Calculated properties

PBEsol on HSE06 geometries predicts that the tin-fluorine pair (Sn_{Si}–Fᵢ) in diamond cubic Si (charge 0, spin 1/2, about Cs symmetry, nucleus: Si with 3 Si at 2.33 Å and 1 Sn at 2.51 Å, 2.51 Å from the atom with the most spin) (remark: this charge is never the stable one; probably depends on the cell's size; the isotropic part lacks core polarization) has an isotropic ²⁹Si hyperfine coupling a of -29.3 MHz and an axial ²⁹Si hyperfine coupling b (A∥ = a + 2b) of -2.92 MHz.